Formula & Symmetry & Case & Theory & Remark & Result \\
\hline
YNi$_3$Si$_3$ & I4/mmm, No. 139 & neutral $\mathrm{V_{Ni}}$ (5-fold site), 28-atom cell, from the pure elements & hybrid DFT (HSE06) & doubtful: it includes the strain energy of another functional's geometry & formation energy 2.3 eV \\
YS$_2$ (yttrium disulfide) & C2/m, No. 12 & (010)-oriented surface, 4.3 Å film & DFT (r2SCAN) & - & electron affinity 3.2 eV \\
Sc$_4$AgZn(110) surface & P4/mmm, No. 123 & 4.6 Å film & r2SCAN+rVV10 & - & work function 3.3 eV \\
Y$_2$FeIr$_4$P$_3$ & P$\bar{4}$m2, No. 115 & $\mathrm{Cr_{Fe}}$, 1 in 4 & r2SCAN+rVV10 & - & density of states within about 0.4 eV of the Fermi level 0.321 states/eV per atom; spin polarisation near the Fermi level 13.05 %; net spin moment of the cell 7.964 μB; largest spin moment on one atom 2.754 μB \\
Ba$_3$Mn$_2$CoO$_9$ & R3m, No. 160 & neutral $\mathrm{Co_{Mn}}$ (site 2 of 2), 30-atom cell, from the pure elements & DFT-PBEsol & doubtful & formation energy 2.7 eV \\
NaNb$_3$O$_8$ (sodium triniobate) & Pmmn, No. 59 & $\mathrm{Ta_{Nb}}$ (4-fold site), 1 in 12 & hybrid DFT (HSE06) & - & calculated widest gap near the Fermi level 4.135 eV; calculated gap between filled and empty levels 4.135 eV \\
Ti4AlC2S & P-6m2 & (11-20) surface, 7.8 Å film & HISS & doubtful: it includes the strain energy of another functional's geometry & surface energy 2.6 J/m2 \\
Co2MgAl & I4/mmm & - & DFT (r2SCAN) & - & density of states within about 0.4 eV of the Fermi level 0.754 states/eV per atom; shear modulus (Hill average) 107.6 GPa; Young's modulus (Hill average) 261.0 GPa; Poisson's ratio (Hill average) 0.213; longitudinal speed of sound in a polycrystal 7.134 km/s; transverse speed of sound in a polycrystal 4.308 km/s \\
RbK2OsO4 & I-4m2 & (100) surface, 12.7 Å film & hybrid DFT (HSE06) & - & ionization potential 4.3 eV \\
MnPtGe & P$\bar{6}$m2, No. 187 & - & MACE-MPA-0 (machine-learned potential) & - & formation energy -0.3 eV/atom \\
Pt$_5$Al & P$\bar{6}$2m, No. 189 & - & DFT-PBEsol & - & density of states within about 0.2 eV of the Fermi level 0.949 states/eV per atom; shear modulus (Hill average) 60.46 GPa; Young's modulus (Hill average) 168.3 GPa; elastic constant C11 351.1 GPa; elastic constant C12 223.5 GPa; elastic constant C13 204.8 GPa \\
Nb$_6$NiAu & Pm$\bar{3}$, No. 200 & $\mathrm{Co_{Ni}}$, 1 in 4 & MS-PBEl & doubtful: it includes the strain energy of another functional's geometry & substitution energy 0.1 eV \\
TaVW$_4$ & P4/mmm, No. 123 & - & LAK & - & density of states within about 0.4 eV of the Fermi level 0.503 states/eV per atom \\
V$_3$S$_4$ (trivanadium tetrasulfide) & P6$_3$/m, No. 176 & $\mathrm{Cl_{S}}$ (4-fold site), 6.25% Cl & OFR2 & - & density of states within about 0.4 eV of the Fermi level 0.493 states/eV per atom \\
MgScGa(10$\bar{1}$0) surface & P6$_3$/mmc, No. 194 & 4.1 Å film & DFT (r2SCAN) & - & surface energy 1.6 J/m2 \\
Ti$_5$Au$_2$Al(100) surface & I4/mmm, No. 139 & 8.0 Å film & HSEsol & - & density of states within about 0.2 eV of the Fermi level 0.572 states/eV per atom \\